Computed values

formula & space group & system & theory & remark & result \\
\hline
VO2 & - & (110) film, about 13 Å thick, with Se for the outermost O & DFT-HSE06 & - & D(E) averaged from about 0.2 eV below to about 0.2 eV above EF 0.074 states/eV per atom; DOS spin polarization near EF 77.04 %; largest single-site spin moment (m_max) 1.176 μB \\
GeO2 (germania) & Ima2, no. 46 & point defect Cu_i (q = 0), 36-atom cell, Ge-rich & DFT-PBEsol & - & ΔEf 2.24 eV \\
Zn2CdTe3 & C222_1, no. 20 & point defect Cd_Zn (q = 0) (site 1 of 2), 24-atom cell, from the pure elements & DFT-HSE06 & doubtful: it includes the strain energy of another functional's geometry & ΔEf 0.16 eV \\
Hf2S (dihafnium sulfide) & P6_3/mmc, no. 194 & point defect Ir_Hf, 1 in 16 & DFT-HSE06 & - & D(E) averaged from about 0.4 eV below to about 0.4 eV above EF 0.308 states/eV per atom \\
RuMn5Nb6(001) surface & Immm, no. 71 & 12.9 Å film & DFT-PBEsol & - & D(E) averaged from about 0.2 eV below to about 0.2 eV above EF 0.758 states/eV per atom \\
Cu3Co2Hf3 & P31m, no. 157 & point defect Ir_Co, 1 in 6 & r²SCAN+rVV10 & - & substitution energy E_sub -0.93 eV \\
InZr4Te8 & R-3m, no. 166 & point defect V_Te (q = 0) (3-fold site), 26-atom cell & DFT-r2SCAN & - & D(E) averaged from about 0.4 eV below to about 0.4 eV above EF 0.461 states/eV per atom \\
ordered La3SnTe1.5S0.5 & P-1, no. 2 & point defect Sr_La (next to 2 S, 1 Sn and 3 Te), 1 in 18 & DFT-HSE06 & doubtful: it includes the strain energy of another functional's geometry & substitution energy E_sub 0.11 eV \\
Ni3Co3Cr2 & Fmmm, no. 69 & - & PET-OMat-S (machine-learned potential) & - & polycrystalline transverse sound velocity 3.591 km s⁻¹; θD^el 534.2 K \\
CoIrGe2(110) surface & P4/mmm, no. 123 & 4.1 Å film & DFT (LDA) & - & D(E) averaged from about 0.2 eV below to about 0.2 eV above EF 1.019 states/eV per atom; DOS spin polarization near EF -42.01 %; largest single-site spin moment (m_max) 0.794 μB \\
Ga2Mn2Si & P-3m1, no. 164 & - & rMS-RPBEl & - & magnetization M 0.88 μB per atom \\
ZnAuCa4 & P4/mmm, no. 123 & point defect Ar_i (q = 0), 24-atom cell, from the pure elements & DFT-HSE06 & doubtful: it includes the strain energy of another functional's geometry & ΔEf 2.86 eV \\
ordered Zr0.5Ti0.5I2.5Br0.5 & Cm, no. 8 & - & DFT (LDA) & doubtful: it includes the strain energy of another functional's geometry & formation energy from the elements -1.34 eV atom⁻¹ \\
ordered Hf0.5Zr0.5Cr2 & F-43m, no. 216 & - & DFT-r2SCAN & - & lattice parameter a 7.081 Å \\
Zn2PdCaGe(100) surface & Imm2, no. 44 & 6.2 Å film & DFT-PBEsol & doubtful: the cell's symmetry or starting geometry may have kept it from a lower structure & E_surf 1.09 J/m^2 \\
rock-salt tin(II) telluride & - & point defect Ge_Te, 1 in 16 & DFT-HSE06 & - & calculated E_LUMO − E_HOMO 0.000 eV \\